DFT results

| compound | space group | system | theory | remark | result |
|---|---|---|---|---|---|
| gaseous Ir(MeCp)(cod) | - | 10 Pa in 100 Pa of N2, cod: 1,5-cyclooctadiene | unimolecular rate theory on r2SCAN-D4//PBE0-D3(BJ) | the same calculation in ωB97M-V missed its lab check on main-group rates; faster routes may be missing | log10 of the total one-step unimolecular decomposition rate in s⁻¹ (100 °C) -28.9; log10 of the total one-step unimolecular decomposition rate in s⁻¹ (200 °C) -20.0; log10 of the total one-step unimolecular decomposition rate in s⁻¹ (300 °C) -14.2; log10 of the total one-step unimolecular decomposition rate in s⁻¹ (400 °C) -10.0; temperature at which the total one-step unimolecular decomposition rate reaches 0.01 s⁻¹ 690 °C |
| w-Ga0.750La0.250N with a 180° domain wall on (10-10) | - | the zigzag inversion boundary IDB*, one random arrangement of 216 sites | LDA on r2SCAN+rVV10 geometries | not checked against measurements; the walls aren't all flat | wall energy 98 mJ/m²; mean barrier for the wall to move one step, held flat 407 mJ/m² |
| aqueous [Ta(C2H4O2)(OH)3(H2O)] complex | - | octahedral, singlet, ligand bound by 2 alcohol O; ligand, in any protonation state: ethylene glycol | B3LYP-D4/C-PCM with 12 explicit outer waters | - | mean bond length from Ta to the ligand's alcohol O 2.040 Å; mean bond length from Ta to hydroxide 1.924 Å; mean bond length from Ta to water 2.267 Å; number of hydrogen bonds donated to the outer waters 5; number of hydrogen bonds accepted from the outer waters 6 |
| S-adsorbed Al(111) (θ = 3.6 S/nm², initially adsorbate-free surface) | - | 0.83 nm² cell | rev-vdW-DF2//r2SCAN+rVV10 | r2SCAN+rVV10 missed its lab check on level shifts | work function 4.65 eV; change in work function from the unmodified surface 0.41 eV |
| the reaction CHC(C)C* → CCC* + CH* on Ru(10-15) | - | - | harmonic transition-state theory on rev-vdW-DF2 | this method missed its lab check on barriers | log10 of the forward rate constant in s⁻¹ (200 °C) 7.1; log10 of the forward rate constant in s⁻¹ (300 °C) 8.2; log10 of the forward rate constant in s⁻¹ (400 °C) 9.0; log10 of the backward rate constant in s⁻¹ (300 °C, per site at unit coverages) 0.1 |
| third transition state in the aqueous cleavage of the Si-O bond of Si(OH)3-OSiF3 (a cluster model of SiO2) by water | - | 3 further explicit waters, in pure water, associative path; at this point: Si-O breaks | ωB97M-V/SMD//B3LYP-D4 | - | Si-O Wiberg bond order (bond to the leaving group) 0.21; intrinsic atomic orbital charge on the central Si 1.91 e; intrinsic atomic orbital charge on the leaving O -1.02 e |
| inward diffusion of O at the ferromagnetic Ni(111) surface | - | 2.1 O atoms/nm², from its most stable site up to 2.15 Å deep to that 2.15 to 4.3 Å deep | r2SCAN+rVV10 + harmonic transition-state theory on rescaled rev-vdW-DF2 geometries and vibrations | - | log10 of the rate constant in s⁻¹ (200 °C) -5.0; log10 of the rate constant in s⁻¹ (300 °C) -1.9; log10 of the rate constant in s⁻¹ (400 °C) 0.2 |
| ditantalum silicide | I4/mcm | random vacancies on the Si sublattice, 6.2 per 100 lattice sites, or 19% of the Si sites | LDA on PBEsol geometries | - | density of states at the Fermi level 0.68 states/(eV atom) |